DFT results

amorphous InGaZnO4 of low density (5.24 g/cm³), O atom (bonded to 2 In, 1 Ga and 1 Zn; 2.61 Å from the defect) at an O vacancy holding one H (charge -1; as H on metal; the missing O was bonded to 2 In and 2 Zn; nearest metals In at 1.7 Å, Zn at 1.8 Å, In at 2.1 Å, Zn at 2.3 Å and Ga at 3.4 Å) by LAK on r²SCAN geometries (remark: such values missed their lab check; a learned potential made the glass; it may ionize in a larger cell; metals trap two of the electrons, and in HSE06 such forms are almost never as stable as charge +1) -> quadrupole coupling C_Q of ¹⁷O -3.07 MHz